Computed values

MoAs, (001) film, about 10 Å thick, with Ta for the outermost Mo by PBE => electron work function 3.46 eV
(001) dicalcium cuprate surface [Immm, #71], t_film = 6.0 Å by LDA+U => electron work function 3.24 eV
(100) Fe1 Ni3 surface [I4/mmm, #139], t_film = 3.5 Å by PBE => electron work function 4.72 eV
(001) As2 Co1 Li2 Mn1 surface [P4̄m2, #115], t_film = 12.5 Å by PBE (remark: doubtful) => electron work function 2.86 eV
(100) Ge1 Hf1 Ni1 Si1 surface [Pmn2₁, #31], t_film = 5.8 Å by PBEsol => electron work function 4.30 eV
(112̄0) Pb2 S1 Se1 surface [R3̄m, #166], t_film = 6.5 Å by PBE => electron work function 4.36 eV
TaNb, (010) film, about 14 Å thick ({110} on the underlying cubic axes), with Hf for the outermost Nb by PBE => electron work function 4.57 eV
(001) Au1 Ni1 Sn1 surface [I4/mmm, #139], t_film = 18.8 Å by r2SCAN => electron work function 4.53 eV